Computed values

[RPA, on RPBE's structures] tetragonal Zr2CuBi3(0 0 1) (P-4m2), sites: 1: RPA adsorption energy of S = -1.08 eV
[RPA, on RPBE's structures] cubic Ni2Zn3Si(1 1 1) (Fd-3m), sites: 1: RPA adsorption energy of S = -2.24 eV
[RPA, on RPBE's structures] fcc Ag(1 1 1), sites: 1: RPA adsorption energy of S = -0.39 eV